DFT results

BaMg2AgZn (I4mm, No. 107) was studied in HSE, where its calculated energy band gap equals 0.0 eV.
Within mBEEF, a V_C^0 center (next to 4 Nb and 2 Ta) in TaNb3C2 (Pmn2_1, No. 31) (24-atom simulation cell, with respect to the elemental phases) (remark: doubtful: it includes the strain energy of another functional's geometry) is found to have an energy of formation of 3.2 eV.
Within GGA-PBEsol, a (100) slab of CrP2 (C2/m, No. 12) (thickness t = 10.6 Å) is found to have a work function Φ of 4.6 eV.
Within r²SCAN, BiCuO2 (C2/m, No. 12) is found to have a V/N of 17 A^3/atom.
Within HISS, the (100) surface of arsenopyrite-type RhP2 (P21/c) (10.6 Å film) is found to have a calculated energy band gap of 0.4 eV. Experiment gives bulk RhP2 (P21/c) an optical gap of 1.0 eV (powder, 298 K, approximate, diffuse reflectance).
Within GGA-PBEsol, Ca3MnGa3Ge2 (P-62m) is found to have a ΔH_f of -0.4 eV per atom.
Within HSE, a (10-11) slab of CaMg6Zn6 (P6/mmm, No. 191) (thickness t = 4.2 Å) is found to have an electronic density of states near the Fermi level (within about 0.2 eV) of 0.426 states/eV per atom.
Within r²SCAN, HfMnO4 (P2/c, No. 13) (remark: not the ground state) is found to have a cell length a of 4.745 angstrom, a lattice parameter b of 5.205 angstrom and a c-axis length of 5.007 angstrom.
Within HISS, a (110) slab of Fe2CoPtNi2 (P4mm, No. 99) (thickness t = 5.5 Å) (remark: doubtful) is found to have a spin polarization near E_F of 2.04 %.
Within SCAN+rVV10, a sheet of TlNbOBr4 (C2) (2 layers) is found to have an electron affinity χ of 5.5 eV.
Within PET-OMat-S (machine-learned potential), a Se_Te center in KMgTlSiTe4 (I222, No. 23) (site fraction 1/16) is found to have a substitutional energy of -0.5 eV.
A P_Al center in delafossite AgAlO2 (R-3m, No. 166) (site fraction 1/7) was studied in HSE (remark: doubtful: it includes the strain energy of another functional's geometry), where its substitutional energy equals 5.1 eV.
A (100) slab of HfNiGe2 (P4/nmm, No. 129) (thickness t = 5.7 Å) was studied in GGA-PBEsol, where its E_surf equals 1.9 J/m².
Within GGA-PBEsol, CaAgNi4 (I-4m2, No. 119) is found to have a V/N of 14 A^3/atom.
A Sc_Sn^0 center in Sc2SnAs (R-3m, No. 166) (28-atom simulation cell, with respect to the elemental phases) was studied in BEEF-vdW, where its energy of formation equals 1.9 eV.
Within r²SCAN, 1T-HfTe2 (P-3m1) (remark: doubtful: it includes the strain energy of another functional's geometry) is found to have a ΔH_f of -1.0 eV per atom.
Within HSE, a (110) slab of TaPd5Al4 (P4/mmm, No. 123) (thickness t = 4.2 Å) (remark: doubtful) is found to have an electronic density of states near the Fermi level (within about 0.2 eV) of 0.307 states/eV per atom.
Within PET-OMAD-S (machine-learned potential), a Se_I center (3-fold site) in Rb2NbBr2I4 (C2/m, No. 12) (site fraction 1/16) is found to have a substitutional energy of 0.0 eV.
A Hf_Zr center in ZrMnFeP2 (I-4m2, No. 119) (site fraction 1/5) was studied in DFT-LDA, where its electronic density of states near the Fermi level (within about 0.4 eV) equals 0.632 states/eV per atom.
Ca2Pd6Sb (C2/m) was studied in PET-MAD-S 1.6 (machine-learned potential), where its V/N equals 19 A^3/atom.
Within BEEF-vdW, a neutral Mg vacancy in MgZr3N (Pm-3m) (35-atom cell, from the pure elements) is found to have an energy of formation of 2.8 eV.
Cd4ZnSe4Te (C2, No. 5) was studied in r²SCAN, where its average electron effective mass equals 0.09 m_0.
A Fe_Co center in CoPd5 (R32, No. 155) (site fraction 1/4) was studied in GGA-PBEsol, where its cell length a equals 4.693 angstrom, its c-axis length equals 13.32 angstrom, its average distance from the dopant site to its 12 nearest neighbors equals 2.713 angstrom and its relative change in volume per atom equals 0.280 %.
A Pd_i^0 center in Ca2Pd3Sb4 (I4/mmm, No. 139) (36-atom simulation cell, with respect to the elemental phases) was studied in rev-vdW-DF2 (remark: doubtful: it includes the strain energy of another functional's geometry), where its energy of formation equals 0.3 eV.